{"formula": "Pt8GaAs", "sg": "P4/m", "case": "(121) surface", "xc": "r2SCAN+rVV10", "remark": "perhaps lowered by a distortion", "surface energy σ [J/m^2]": 1.37}
{"formula": "orthorhombic AsCdPSi", "sg": "I212121", "case": "(102) surface", "xc": "r2SCAN+rVV10", "surface energy σ [J/m^2]": 0.87}